formula; space group; theory; remark; energy relative to the R3c ordering [meV atom⁻¹]
rhombohedral GaScO3; R32, no. 155; r2SCAN; doubtful: it includes the strain energy of another functional's geometry; 16.72